compound; symmetry; case; functional; remark; Bader charge on Cr for defect charge state q = +1 [e]
orthorhombic CN₄Si₂; No. 41; chromium interstitial defect (Crᵢ); DFT (r2SCAN); this charge state isn't settled; 1.41